Task: estimate the r2SCAN result for zirconium digermanide (#70).
Answer: shear modulus 87 GPa and Young's modulus 210 GPa

Task: estimate the r2SCAN result for ordered Mg0.5Zn0.5Se (#115).
Answer: optical dielectric constant calculated with r2SCAN 5.22

Q: What does r2SCAN give for Sc5Pd2Ga5 (#71)?
A: The shear modulus is 45 GPa and the Young's modulus is 117 GPa.

Task: estimate the r²SCAN+rVV10 result for Ba4Sr3Zn (#123).
Answer: formation energy per atom -0.05 eV per atom

Task: estimate the r2SCAN result for the (010) Sc3P2S surface (#71).
Answer: work function Φ 3.36 eV

Q: What does the study of doping limits (r²SCAN, against HSE06's band edges) give for ordered GaSb0.5P0.5 (#115)?
A: The n-type doping limit below the CBM is -0.42 eV and the lowest Fermi level attainable by p-type doping, referenced to the VBM is -0.92 eV.

Q: What does r2SCAN give for MgZnO2 (P3m1)?
A: The bulk elastic modulus is 137 GPa.

Task: estimate the r²SCAN+U result for the (010) MgTi11O20 surface (#8).
Answer: energy of adsorption E_ad of H bound to an anion 0.38 eV

Q: What does r2SCAN give for the (001) Hf4NiGe4 surface (#12) (nonmagnetic calculation)?
A: The specific surface energy is 1.52 J m⁻².

Q: What does r2SCAN give for antimonselite (diantimony triselenide)?
A: The mass density is 5.44 g cm⁻³, the formation energy with respect to competing phases is -54 meV atom⁻¹ and the crystal binding energy relative to isolated atoms is 2.82 eV per atom.
In the lab, it shows a density of 5.84 g/cm³ (orthorhombic) and a cohesive energy of 2.82 eV per atom (heats of formation).

Q: What does r2SCAN give for Sc2GeTe4 (#12)?
A: The formation energy per atom is -1.00 eV per atom.

Task: estimate the the study of a defect in HSE06 (with r²SCAN+rVV10's lattice and size correction) result for a vanadium substitutional on Bi in BiSbS3 (#62).
Answer: donor level below the CBM (HSE06) 1.07 eV, defect acceptor charge transition level (CTL) relative to E_V from the HSE06 hybrid functional 1.03 eV and deepest defect level from the nearest band edge (HSE06) 0.73 eV